CHC(CF₃)O/Cu(111) adsorption system by rev-vdW-DF2 -> shortest C-Cu distance (adsorbate C, surface Cu) 2.02 Å, shortest O-Cu distance (adsorbate O, surface Cu) 1.97 Å, C-H bond length of the adsorbed species 1.10 Å, maximum C-C bond length within the adsorbate 1.54 Å, C-O bond length of the adsorbed species 1.28 Å, C-F bond length of the adsorbed species 1.35 Å